crystal; space group; system; theory; remark; highest phonon wavenumber at q = 0 (without LO–TO splitting) [cm-1]
Sn₆STe₅; P-3m1, #164; pressure: 4 GPa; r²SCAN; without LO-TO splitting; 198
GeF₂; P2₁2₁2₁, #19; -; rVV10; without LO-TO splitting; 473